Computed values

At the HSE06 on r2SCAN geometries level, a Ga atom (bonded to 5 O; 3.77 Å from the defect) at an O vacancy holding two H (charge +2; as one H on metal and a hydroxyl; the missing O was bonded to 3 Ga; nearest metals Ga at 1.8 Å, Ga at 1.8 Å, Ga at 2.3 Å, Ga at 2.9 Å and Ga at 3.3 Å) in amorphous Ga2O3 (remark: such values missed their lab check; a learned potential made the glass) shows a nuclear quadrupole coupling constant C_Q of ⁷¹Ga of -11.1 MHz. According to optB88-vdW//rev-vdW-DF2, the surface reaction MoF5_ads → MoF4_ads + F_ads on tetragonal MoSi2(110) terminated by both Mo and Si atoms (remark: the same calculation in rev-vdW-DF2 missed its lab check; it probably has a faster way to split) has a transition-state energy relative to the adsorbed reactant of 0.42 eV and a saddle-point energy with respect to the gaseous reactant of -3.15 eV. At the DFT-HSE06 level, Cd_Sn in cassiterite (SnO2) (charge 0, spin 1, about D2h symmetry, nucleus: Cd with 6 O at 2.12 to 2.15 Å, part of the defect, 2.15 Å from the atom with the most spin) (remark: the isotropic part lacks core polarization) shows a principal component of the ¹¹¹Cd A tensor smallest in absolute value of 463 MHz, a principal component of the ¹¹¹Cd A tensor intermediate in absolute value of 464 MHz and a largest-magnitude eigenvalue of the ¹¹¹Cd hyperfine tensor A of 485 MHz. According to r2SCAN+rVV10, the clean ZrN(100) surface with an adsorbed Fe_5 cluster (without surface reaction) (remark: this method missed its lab check; its magnetic state differs between methods; the flat form isn't level) has a heaped or upright minus flat-lying energy difference of -0.59 eV. According to r2SCAN-D4//ωB97X-D3(BJ), the product complex of the gas-phase protolysis Mo((CH3)3CN)2(N(CH3)2)2 + HI → Mo((CH3)3CN)2(N(CH3)2)I + HN(CH3)2 (singlet state) (remark: not checked against measurements) has an enthalpy minus the summed enthalpies of the isolated reactants, all at 298 K of -129.4 kJ mol⁻¹. At the DFT-HSE06 level, Ga on Li's site in ferroelectric LiNbO3 in R3c (with the pure elements as reservoirs) (remark: not checked against measurements) shows an energy of defect formation with the Fermi level at the gap centre of -0.46 eV. According to DFT-PBEsol, the band of the Ga-O stretch of OH bonded to Ga (one mode per cell) at the reacting site after the step O-H* + SiMe3(NMe2) → O-SiMe3* + HNMe2 on amorphous InGaZnO4 surface carrying 6.9 × 10¹⁴ OH/cm² (in-plane cell area of 1.2 nm²) (remark: not checked against measurements; one small patch, and a learned potential made the glass; the product may have lower forms) has an IR intensity per cell from the dynamic dipole normal to the surface of 7.0 km/mol. According to DFT-HSE06, H_i in GaP (spin magnetic moments of 0 and 1 μB in charge states +1 and 0, respectively, metastable in charge state 0) (remark: one charge is never the lowest (negative U)) has a generalised configuration coordinate offset ΔQ between the +1 and 0 charge states of 2.29 amu^½ Å and a largest atomic displacement between the +1 and 0 charge states of 0.21 Å. According to LAK on r2SCAN+rVV10 geometries, Br-doped 2H-WSe2 (P63/mmc) with 1.56% of Se sites substituted (5.0×10²⁰ cm⁻³) (layered bulk crystal, periodic neutral dopants, pristine r2SCAN+rVV10 cell, no SOC) (remark: the same calculation in HSE06 missed its lab check) has a calculated band gap change of the undoped host at the same electron concentration in a jellium background of 0.001 eV, an optical effective mass of the undoped host with the same number of electrons added in a jellium background of 0.556 m₀ and an unscreened plasma energy ħω_p of the undoped host at the same electron density in jellium of 1.12 eV. At the LAK on r2SCAN geometries level, ZnSe (F-43m) with a substitutional phosphorus concentration of 1.4×10²¹ cm⁻³ (6.25% of the selenium sublattice) (non-SOC calculation, ordered array of neutral impurities, host at its undoped r2SCAN lattice constants) (remark: not checked against measurements) shows a fraction of spectral weight remaining in the unfolded band at the Fermi surface (FS) of 69 %, a fraction of the band's weight on phosphorus at the Fermi surface of 16 % and a projected weight of the undoped band on the atom to be replaced, at the Fermi surface of 4.8 %. At the optB88-vdW//rev-vdW-DF2 level, the reaction SiH3CH3* → CH3* + SiH3* on Ru/Si-terminated CsCl-type RuSi(110) precovered with 7.2 Cl per nm² (in-plane cell area 0.97 nm²) (remark: not checked against measurements; the layer rearranges into a higher form than its reference, and a lower one may exist; the surface itself rearranges) shows a reaction energy with each species adsorbed separately of 0.42 eV. According to r2SCAN+rVV10 with HSE06 band edges, Sr_As in alpha-As2Se3 (4e position, CN = 3 (Se), average neighbour distance 2.42 Å) (remark: a charge may not be stable; this method missed its lab check) has an E(+/3+) - E_VBM of 0.06 eV, an E_CBM - E(+/3+) of 1.94 eV, an E(-/+) - E_VBM of 0.79 eV and an E_CBM - E(-/+) of 1.21 eV. According to LAK, C on N's site in a stack of amorphous HfO2 between TiN(001) electrodes (electrode surface layer at interface 1, local coordination 5×Ti, areal concentration 8.6×10¹³ cm⁻²) (remark: one site in one model; only its sign was checked against measurements) has a ΔΦB,n (> 0 when the effective work function increases) of 0.04 eV. At the r2SCAN on HSE06 geometries level, a nearest-neighbor C_O–Lu_Hf pair in monoclinic HfO2 in P21/c (charge +2, spin 1/2, on the O site with 3 Hf at a mean 2.08 Å, about C1 symmetry, nucleus: O with 1 C at 1.37 Å, 1 Hf at 2.13 Å and 1 Lu at 2.28 Å, 1.37 Å from the atom with the most spin) (remark: in a test radical the isotropic part was over 25% off the all-electron value) shows an a_iso(¹⁷O) of -23.3 MHz and an anisotropic ¹⁷O hyperfine coupling constant b (A∥ = a + 2b) of -20.3 MHz. According to PBEsol ΔSCF on HSE06 geometries, an Al atom (bonded to 2 O at 1.70 to 1.85 Å and 2 As at 2.43 to 2.52 Å; 2.1 Å from the defect's centre; 0.9 Å into the amorphous Al2O3 from the interface) at an O vacancy (charge 0; 1.0 Å into the amorphous Al2O3 from the interface) in a stack of Al2O3 film on the As-terminated In0.5Ga0.5As(001) substrate (remark: atoms' shifts narrowly missed their lab check; one small model of the interface; the alloy is an ordered stand-in; includes a wider rearrangement of the stack; the frozen core made Al's shifts 12% off in test molecules) has an Al 2p XPS peak shift toward higher binding energy from the average position inside the amorphous Al2O3 before the defect is introduced of -1.53 eV, an Al 2p initial-state shift with respect to the average binding energy in the interior of the amorphous Al2O3 without the defect of -0.49 eV and a final-state contribution to the Al 2p core-level shift relative to the mean line inside defect-free amorphous Al2O3 of -1.04 eV. According to DFT-r2SCAN, an O vacancy plus N close to the interface between orthorhombic-phase Hf0.5Zr0.5O2(100) and amorphous Al2O3 (distance from interface 1 into the amorphous Al2O3: 0.7 Å) (remark: one site in one model; the defect moves or rebonds away from this site; includes a wider rearrangement of the stack; not checked against measurements) has a binding energy Eb referenced to an isolated N atom, positive for a bound state, with the defect charge unchanged at +1 of 3.95 eV. At the r2SCAN+rVV10 level, the Pd(110)/wz-Al0.67Sc0.33N(0001)/Pd(110) heterostructure under short-circuit conditions (single-domain film of 8 cation layers, minority cations ordered in zigzag chains, sharp interfaces, fcc Pd electrodes strained to the film lattice) (remark: not checked against measurements) shows an average out-of-plane polar off-centering of cations relative to anions in the bulk of 0.50 Å. According to r2SCAN ΔSCF on r2SCAN+rVV10 geometries, a Si atom (bonded to N and 3 C) of intact adsorbed SiMe3(NEt2) on bare W(110) surface (surface coverage 0.88 nm⁻²) (remark: its lab check passed, but had no case like this; the hole is probably overscreened in this small cell) has an EB(Si 2p3/2) (EF = 0, calibrated to one experimental line) of 101.27 eV. According to HSE06 ΔSCF on r2SCAN+rVV10 geometries, a surface Zr atom (bonded to 6 O, and to Cl of the adsorbate; 1.3 Å below the adsorbate-free surface's top heavy atom; one of 4 alike) beside the adsorbed product of the step TiCl3* → TiCl2* + Cl* (earlier: TiCl4 dissociates at its bond to Cl) on clean monoclinic ZrO2(-111) surface (surface coverage 0.75 nm⁻²) (remark: its lab check passed, but had no case like this; its calibration, in a metal, may not carry over; the product may have lower forms; less sure for a transition metal in a compound) has a Zr 3d5/2 core-level binding energy (CLBE, from the surface's pre-adsorption vacuum level, aligned to one measured peak) of 186.96 eV. At the DFT-HSE06 level, a Ga vacancy near the SiO2 interface on both polar faces of Al0.25Ga0.75N (5.8 Å from interface 1 toward the Al0.25Ga0.75N bulk, metal-polar (0001) Al0.25Ga0.75N/SiO2 boundary, bonds to 4 N) (remark: one site in one model) shows a total spin magnetic moment (q = -1) of 2 μ_B, a shortest N-N distance across the vacancy in charge state -1 of 3.44 Å and a largest atomic Hirshfeld spin population, on N, charge state -1 of 0.74 μ_B. At the rev-vdW-DF2 level, an ordered monolayer of the phosphonic acid C18H39O3P (R-PO(OH)2 → RPO3* + H2, R = octadecyl) on clean platinum (111) surface (coverage 3.75 molecules nm⁻², 1 per surface cell) shows a tail gauche bond count of 0 per cell, an average number of bonds anchoring the adsorbate to the surface of 3 per molecule and a mean O_ads–Pt_surf bond length of 2.08 Å. According to DFT-r2SCAN, zinc- and molybdenum-codoped wurtzite GaN, with 37.5% and 12.5% of cation sites occupied, respectively (zero external stress, single Ga24Zn18Mo6N48 SQS cell, lowest-lying free (unconstrained) switching path found, 48-f.u. cell) (remark: not checked against measurements; a structure wasn't relaxed in its final electronic state; a structure has almost no gap, so the k-mesh may be too coarse; sensitive to the k-mesh or electronic state) has a ferroelectric switching barrier of 75.6 meV per formula unit. According to r2SCAN+rVV10, one Hf atom on free-standing monolayer h-BN with a four-atom hole (one N and its three neighbours) whose 6 rim atoms are replaced by O (where it lands) (remark: this method missed its lab check) has a perpendicular distance from the mid-plane of the sheet of 0.31 Å. According to DFT-PBEsol, a 5-atom Mg cluster on Ag(111) (lowest form found, unreacted with the surface) (remark: the same calculation in r2SCAN+rVV10 missed its lab check) has an Eb = [n E_adatom/slab − E_cluster/slab − (n − 1) E_slab]/n of 0.08 eV, an E_(N−1) + E1 − EN (adsorbed clusters and isolated adatom) of 0.21 eV, a formation energy per atom with respect to bulk metal of 0.02 eV, an energy released per atom on forming the adsorbed cluster from free gas-phase atoms (positive if exothermic) of 1.70 eV and an E_3 + E_2 − EN (adsorbed clusters, N the total number of atoms) of 0.30 eV.